[r2SCAN+rVV10] wurtzite Zn₀.₆₇Mg₀.₃₃O doped with In (4.17% of cation sites), charge-compensated by cation vacancies (2.08% of cation sites), zero pressure, single Zn₂₉Mg₁₆In₂O₄₈ SQS realization, uniform (no nucleation or domain walls) switching through the layered hexagonal structure (remark: this method missed its lab check; real films switch at far lower fields): homogeneous-switching coercive field from the path's steepest slope, forward = 8.0 MV/cm, intrinsic coercive field from the maximum slope of the switching path, backward = 6.7 MV/cm
[DFT (LDA)] polar orthorhombic (Pca21) Hf₀.₅Zr₀.₅O₂ with La on 6.25% of the cation sites and Ta on 6.25% of the cation sites, uniform switching with polar-spacer interchange, (001) film, ε_biax = 0%, one quasirandom Hf₁₄Zr₁₄La₂Ta₂O₆₄ cell (remark: the same calculation in r2SCAN+rVV10 missed its lab check; real films switch at far lower fields): homogeneous-switching coercive field from the path's steepest slope, forward = 9.9 MV/cm, intrinsic coercive field from the maximum slope of the switching path, backward = 10.0 MV/cm
[DFT (r2SCAN)] wurtzite GaN with In on 8.33% of the cation sites, (0001) film at +2% biaxial strain, one quasi-random Ga44In4N48 cell, uniform polarization reversal through the layered hexagonal structure (remark: the same calculation in r2SCAN+rVV10 missed its lab check; real films switch at far lower fields): homogeneous-switching coercive field from the path's steepest slope, forward = 37.9 MV/cm, intrinsic coercive field from the maximum slope of the switching path, backward = 37.9 MV/cm
[r2SCAN+rVV10] polar orthorhombic (Pca21) ZrO₂ with La on 6.25% of the cation sites and Ta on 6.25% of the cation sites, uniform switching with polar-spacer interchange, (001) film, ε_biax = -2%, one quasirandom Zr₂₈La₂Ta₂O₆₄ cell (remark: this method missed its lab check; real films switch at far lower fields): homogeneous-switching coercive field from the path's steepest slope, forward = 8.4 MV/cm, intrinsic coercive field from the maximum slope of the switching path, backward = 9.3 MV/cm